Calculated properties

| Compound | Space group | Case | Method | Remark | Formation energy [eV] |
|---|---|---|---|---|---|
| Au$_{5}$Ag$_{4}$In$_{3}$ | Cm, #8 | neutral vacant In site (Va$_{In}$) (next to 3 Ag, 5 Au and 4 In), 36-atom cell, from the pure elements | BLYP | doubtful: it includes the strain energy of another functional's geometry | -0.56 |
| ordered GeS$_{0.125}$Se$_{0.75}$Te$_{0.125}$ | P1, #1 | neutral vacant Se site (Va$_{Se}$) (site 1 of 6), 32-atom cell, from the pure elements | optB88-vdW | doubtful: it includes the strain energy of another functional's geometry | 2.23 |
| RuFeP$_{4}$ | P2/m, #10 | neutral antisite Ru on the Fe sublattice (Ru$_{Fe}$), 24-atom cell, from the pure elements | MACE-MPA-0+D3(BJ) (machine-learned potential) | - | 0.09 |
| GdSF (gadolinium sulfofluoride) | P4/nmm, #129 | neutral vacant S site (Va$_{S}$), 24-atom cell, from the pure elements | SevenNet-0 (machine-learned potential) | - | 3.56 |
| Ta$_{5}$Nb$_{6}$Pd | Immm, #71 | neutral vacant Nb site (Va$_{Nb}$) (next to 1 Pd and 7 Ta), 24-atom cell, from the pure elements | r2SCAN | - | 3.42 |
| Hf$_{4}$Mn | I4/m, #87 | neutral vacant Hf site (Va$_{Hf}$), 25-atom cell, Hf-rich | r2SCAN | - | 2.73 |
| CsKPdH2 | I4mm | neutral H vacancy (5-fold site), 25-atom cell, from the pure elements | MS-PBEl | - | 1.39 |
| PdAuAg$_{4}$ | C2/m, #12 | neutral antisite Au on the Pd sublattice (Au$_{Pd}$), 36-atom cell, from the pure elements | r²SCAN+rVV10+SOC | doubtful: it includes the strain energy of another functional's geometry | 0.14 |
| Y5S7 | C2/m | neutral S vacancy (site 4 of 4), 36-atom cell, S-rich | PBEsol | - | 4.41 |
| AgNiPtO4 | Imma | neutral Ag vacancy, 28-atom cell, from the pure elements | BEEF-vdW | doubtful: it includes the strain energy of another functional's geometry | 0.43 |
| ordered Sn$_{0.0625}$Ge$_{0.5625}$Si$_{0.375}$ | R3m, #160 | neutral vacant Ge site (Va$_{Ge}$) (site 2 of 9), 48-atom cell, from the pure elements | r2SCAN | doubtful | 3.07 |
| Ni$_{4}$AlGe | Pmc2$_{1}$, #26 | neutral vacant Ni site (Va$_{Ni}$) (next to 3 Al, 2 Ge and 8 Ni), 24-atom cell, from the pure elements | PBEsol | - | 1.02 |